1. Sr2FeO4 [I4/mmm]: r2SCAN+U volume 13 Å³ per atom
2. CsSrTaO4 [#63]: HSE06 energy of formation -2.7 eV per atom
3. TaOs [#123]: PBE density 18.96 g/cm³, cohesive energy 8.52 eV/atom, states at Fermi level 0.87 per eV per atom
4. BaNiO2 [#63]: PBE computed least direct gap 0.47 eV
5. TlBa2O3F [#129]: r²SCAN net moment 0.0 μB per atom
6. Tl3AgCr4O14 [#15]: r2SCAN+rVV10 density 5.77 g/cm³, energy above competing phases -6 meV/atom, cohesive energy 4.55 eV/atom
7. beta-Nb2C [P-31m]: PBE shear modulus 122 GPa, Young's modulus 314 GPa
8. TiVSb [P63/mmc]: r²SCAN net moment 0.5 μB per atom
9. Ru2SiP [#31]: r²SCAN shear modulus 131 GPa, Young's modulus 333 GPa
10. Tl2CuNiCl6 [#63]: r2SCAN+U energy of formation -1.0 eV per atom
11. TaW2 [#63]: PBE volume 17 Å³ per atom
12. anhydrous magnesium perchlorate [#12]: r²SCAN net moment 0.0 μB per atom
13. Ga16O23 [#166]: r²SCAN density 6.02 g/cm³, energy above competing phases 75 meV/atom, cohesive energy 4.82 eV/atom
14. Ta14Re2PdSe2 [#139], NM calculation: r2SCAN+rVV10 energy of formation -0.3 eV per atom
15. Tc2MnB3 [Cmcm]: r²SCAN density 8.28 g/cm³, cohesive energy 6.14 eV/atom, states at Fermi level 0.412 per eV per atom
16. rhenium(IV) chloride [#64]: r2SCAN+rVV10 density 4.77 g/cm³, cohesive energy 3.48 eV/atom